Simulation summary

| compound | space group | method | remark | heat of formation [eV atom⁻¹] |
|---|---|---|---|---|
| Ba₃Fe₂PbO₉ | P3̄m1 | HSE06 | not the ground state; doubtful: it includes the strain energy of another functional's geometry | -1.86 |
| VNi | P4/mmm | TM | - | -0.18 |
| Cd₂Hg₃S₂Se₃ | Cm | MACE-MPA-0 (machine-learned potential) | - | -0.36 |
| Rh₃Al | Pmmn | SevenNet-0 (machine-learned potential) | - | -0.52 |
| Gd₂MoO₆ | I4̄2m | PBEsol | - | -2.95 |
| MgMnPt₂N | P4/mmm | HSE06 | not the ground state; doubtful: it includes the strain energy of another functional's geometry | -0.25 |
| PbGeP₂ | I4̄2d | WC | - | 0.11 |
| ScIn2AlGaN5 | Cm | PET-OMat-S (machine-learned potential) | - | -0.66 |
| V₇Pd₉ | I4/mmm | HSE06 | - | -0.23 |
| RhNiAl₂ | Fm3̄m | HSE06 | - | -0.98 |
| MgNi₂Si₃ | I4/mmm | MS1 | doubtful: it includes the strain energy of another functional's geometry | -0.20 |
| AlSbSSe3 | P1 | SCAN | doubtful: it includes the strain energy of another functional's geometry | -0.45 |
| Sn₈S₃Se₄Te | P4/mmm | LDA | doubtful: it includes the strain energy of another functional's geometry | -0.41 |
| Ru₄RhNi | P3m1 | r2SCAN+rVV10 | - | 0.07 |
| MgCdCu3Ga | P63mc | PBEsol+D3 | doubtful: it includes the strain energy of another functional's geometry | -0.18 |
| Zn₈S₅Se₂Te | P3m1 | HSE06 | - | -0.85 |